According to DFT (r2SCAN), As2Co2Pr (#139) has a shear modulus of 64 GPa and a Young's modulus of elasticity of 161 GPa. At the hybrid DFT (HSE06) level, CdInSbTe (R3m) shows a p-type Fermi surface complexity factor calculated with the HSE06 hybrid functional of 1.2, a HSE06 hole effective mass along the lightest direction of 0.17 m_0, a m_h* in the heaviest direction (HSE06) of 0.86 m_0, a HSE06 minimum direct VB1–VB2 splitting near the VBM of 0.09 eV, an assured hole complexity factor calculated with the HSE06 hybrid functional of 1.2 and an assured hole DOS mass m_dh calculated with the HSE06 hybrid functional of 0.26 m_0. According to r2SCAN, with faces that a learned potential relaxed and DFT didn't, Ba8IrO2 (C2/m) has an energy of formation of a 5 nm nanocrystal based on surface slabs optimised with an ML potential instead of DFT of -0.962 eV per atom. At the G0W0 with the Bethe-Salpeter equation (from r2SCAN) level, FGaO (#92) shows a theoretical E_g^opt (G0W0+BSE) of 5.83 eV, an energy of the lowest-lying direct excitonic state at the G₀W₀+BSE level of 5.83 eV and a theoretical exciton binding energy E_b accounted for in the optical band gap of 0.55 eV.